Calculated properties

At the rev-vdW-DF2 level, HCOOH* dissociation to CHOH* + O* on (CH3)3CN/Mo(321) with 3.0 (CH3)3CN species/nm² (1.67 nm² cell) (remark: this method missed its lab check on clean surfaces' barriers; the layer has a lower arrangement that the search missed; counts from the reactant's rearranged layer; the search may have missed a lower arrangement of the layer; the clean surface's cell may differ in width) shows a TS energy shift, covered minus clean surface, gas-referenced of 0.28 eV. At the rev-vdW-DF2 level, the reaction Ru(chd)(CO)3* + O* → Ru(chd)(CO)2* + CO2* on Ru(10-15) precovered with 5.9 O per nm² (1.69 nm² cell, chd: 1,3-cyclohexadiene) (remark: this method missed its lab check on clean surfaces' barriers; the barrier may be far too high, as the path may not begin at the reactant's lowest pose; the layer rearranges into a higher form than its reference, and a lower one may exist; the search may have missed a lower arrangement of the layer; the clean surface was searched harder than the layer; it binds differently on the clean surface; the clean surface's cell may differ in width; the clean surface's value is doubtful) shows a TS energy shift, covered minus clean surface, gas-referenced of 2.79 eV. According to optB88-vdW//rev-vdW-DF2, the reaction CH3OH* → CH3* + OH* on Ir(211) precovered with 1.6 hfac per nm² (1.82 nm² cell, hfac: hexafluoroacetylacetonate) (remark: the same calculation in rev-vdW-DF2 missed its lab check on clean surfaces' barriers; the clean surface's cell may differ in width) has a TS energy shift, covered minus clean surface, gas-referenced of -0.39 eV.